Simulation summary

## P-for-Ti substitution in amorphous Ti42C17N41, average over sites
r2SCAN results
remark: not checked against measurements; a learned potential made the glass; only 1 site gave a value; sites were chosen for an easy hop of the host's atom
activation energy of the vacancy hop relative to Ti's own (barrier difference less binding): 0.16 eV

## P-for-Ti substitution in amorphous TiSi, average over sites
RPBE on r2SCAN geometries results
remark: not checked against measurements; a learned potential made the glass; other atoms move most in some hops; some hops don't start from their lowest state; some hops differ from the host atom's; sites were chosen for an easy hop of the host's atom
activation energy of the vacancy hop relative to Ti's own (barrier difference less binding): -0.16 eV